First-principles data

Ti2ON2 in C2/c by r2SCAN meta-GGA => bulk modulus 244 GPa
MnB in Cmcm by r2SCAN meta-GGA => bulk modulus 254 GPa
AgCd₂AlS₄ in Cmmm by r2SCAN+rVV10 => bulk modulus 87 GPa
Na₄CaSI₄ in I4/mmm by r2SCAN meta-GGA => bulk modulus 22 GPa